Simulation summary

Calculations on a single adatom of Ru on W(110) with one quarter of its top-layer sites taken by In with transition-state theory on r2SCAN+rVV10 (remark: not checked against measurements; the added element's arrangement is assumed; the prefactor is assumed, and may be tenfold off) yield a rate per path of the adatom exchange mechanism with a surface-layer atom at 25 °C of 1.8e-23 s⁻¹, a rate per path of the adatom exchange mechanism with a surface-layer atom at 100 °C of 2.1e-16 s⁻¹, a rate per path of the adatom exchange mechanism with a surface-layer atom at 250 °C of 2.4e-08 s⁻¹ and a rate per path of the adatom exchange mechanism with a surface-layer atom at 400 °C of 0.00069 s⁻¹. Calculations on an In atom (bonded to 6 O at 2.09 to 2.49 Å) in amorphous In-Ga oxide (In:Ga = 1:2) (defect-free, quenched sample 1) with LAK on r2SCAN geometries (remark: such values missed their lab check, which had only other elements; a learned potential made the glass) yield a ¹¹⁵In quadrupolar coupling constant C_Q of -282 MHz. Calculations on the reaction [C2H3O2]* + HfCpCl3 → Cl* + [C2H3O2]Hf(C5H5)Cl2 (HfCpCl3 = trichloro(cyclopentadienyl)hafnium) at a full inhibitor layer of acetic acid (bound by AcOH + NH2* → C2H3O2* + NH3; 4.3 per nm²), less one molecule per cell, on non-crystalline Si3N4 with 4.3 surface NH2 and 4.3 surface NH per square nanometer (1.16 nm² slab cell, gas phase at 10 Pa) with transition-state theory on ωB97M-V//r2SCAN+rVV10 (remark: not checked against measurements; its edge-sharing tetrahedra may be unusually reactive; one patch of a glass that a learned potential made; the slab has a lower form; with estimated vibrations) yield a log10(net TOF / s⁻¹) at 150 °C, without competing reactions of -11.9, a log10(net TOF / s⁻¹) at 250 °C, without competing reactions of -7.1 and a log10(net TOF / s⁻¹) at 350 °C, without competing reactions of -5.5. With RPBE//r2SCAN+rVV10, we obtain for the etch step (*O)SiF3 + CH3F(g) → *OCH3 + SiF4(g) (CH3F breaking the last Si-O back bond; once the site has reacted with 2 HF) on hydroxylated α-cristobalite SiO2(101) (4.9 OH/nm², single silanols) (lateral cell size: 1.63 nm²) (remark: not checked against measurements) an adsorption energy E_ads before reaction (negative = exothermic) of -0.01 eV, a ΣE(isolated products) − ΣE(isolated reactants) of -0.40 eV, a ΔE (separated reactants → adsorbed products) of 0.08 eV and a desorption energy E_des of the volatile product of -0.48 eV. Calculations on polar orthorhombic HfO2 (space group 29) with cation-site Dy at 6.25% and compensating O vacancies on 1.56% of the O sublattice (σ = 0, Hf30Dy2O63 SQS (one configuration), homogeneous P reversal through Pbcm, O anions traversing the metal planes) with GGA-PBEsol (remark: the same calculation in r2SCAN+rVV10 missed its lab check; real films switch at far lower fields) yield a forward intrinsic coercive field (maximum-slope estimate from the switching path) of 19.0 MV/cm and an intrinsic coercive field from max. dE/dP along the path, backward switching of 18.4 MV/cm. Calculations on the reaction CH3* + H* → CH4(g) (recombinative desorption) at two bonded surface atoms (Ge-CH3 and Sn-H) on H-terminated Ge(110) except at the reaction site (1.36 nm² simulation cell) with transition-state theory on HSE06-D3(BJ)//r2SCAN+rVV10 (remark: r2SCAN+rVV10 missed its lab check on barriers; a higher saddle may lie on the way; the surface rearranged as it relaxed) yield a log k (base 10, s⁻¹), 300 °C of -5.5, a log k (base 10, s⁻¹), 400 °C of -2.6 and a log k (base 10, s⁻¹), 500 °C of -0.5. Calculations on one H2 molecule in hydrogenated amorphous silicon (a-Si:H) containing 10% hydrogen (H12Si108 supercell) (TS geometry at one supercell's bottleneck, centred 2.23 Å from the nearest atom of the empty host, with a closest H–Si contact of 2.25 Å) with r2SCAN+rVV10 (remark: a learned potential made the glass; for the intact gas, which may also react with the glass; the gas only turns or shifts at the saddle; the barrier is only a lower bound for its path) yield a rigid-host harmonic ω_max of the guest of 3830 1/cm, a 2nd highest harmonic vibrational wavenumber of the guest in the rigid glass of 870 1/cm, a 3rd highest harmonic normal-mode frequency of the gas species with the glass network fixed of 530 1/cm and a 4th highest harmonic vibrational wavenumber of the guest in the rigid glass of 340 1/cm. Calculations on CpH* on Ir(111) with detailed balance with unit sticking on RPBE//rev-vdW-DF2 (remark: the same calculation in rev-vdW-DF2 missed its lab check on binding energies) yield a base-10 logarithm of the desorption rate constant in s⁻¹ at 200 °C of 8.7, a base-10 logarithm of the desorption rate constant in s⁻¹ at 300 °C of 10.4 and a base-10 logarithm of the desorption rate constant in s⁻¹ at 400 °C of 11.6.